First-principles data

At the optB88-vdW level, ordered W0.25Mo0.75Te2 in No. 25 (+1% [001] uniaxial strain) shows a theoretical band gap of 0.73 eV.
According to SevenNet-l3i5+D3(BJ) (machine-learned potential), KAlZr2O6 in Amm2 has a lowest optical phonon at the zone centre (negative if imaginary) of 41.99 cm⁻¹.
According to r²SCAN, L10 NiMn in No. 123 (pressurized to 12 GPa) has a net magnetic moment of 0.00 μB per atom.
At the PBEsol level, GaZn3Ni3Sb in No. 38 shows a longest distance from Ga to its first shell of neighbours of 2.884 Å.
According to LDA, AlB7N8 in No. 44 has a volume of 9.1 Å³ per atom.
According to PET-OMAD-S (machine-learned potential), NbWTa2Ge8 in Pmmm has a bulk modulus of 156 GPa.
At the PBEsol level, a 2D slab of Sn2GeMgO4 (uniaxial Δa/a_0 = -0.8%, with a the shortest lattice vector) shows a mean electron effective mass of 0.59 electron masses.
According to PET-OMAD-S+D3(BJ) (machine-learned potential), WSeS (tungsten sulfoselenide) in No. 8 ((001) in-plane biaxial strain of +1%) has an energy relative to the unstrained cell of 3.062 meV/atom and a mean in-plane stress, positive in tension of 2.768 GPa.
At the LDA (VWN) level, CoGe2 (cobalt digermanide) in No. 64 (biaxially strained by +1% in the (001) plane, cell otherwise fixed) shows a density of states within about 0.4 eV of the Fermi level of 0.436 states/eV per atom.
At the PBE level, ordered Na0.8Li0.2Br in No. 139 (+0.5% [001] uniaxial strain) shows a lowest optical phonon at the zone centre (negative if imaginary) of -100.8 cm⁻¹ and a mean electronic relative permittivity of 2.913.
At the PBEsol level, gamma-yttrium pyrosilicate ((001) in-plane biaxial strain of -1.5%) shows a hole mass (harmonic mean over directions) of 2.094 m_e, an energy relative to the unstrained cell of 4.276 meV/atom and a mean in-plane stress, positive in tension of -3.533 GPa.
At the r²SCAN level, WSiC2 in No. 8 ((001) in-plane biaxial strain of -2.4%) shows a volume of 11.2 Å³ per atom.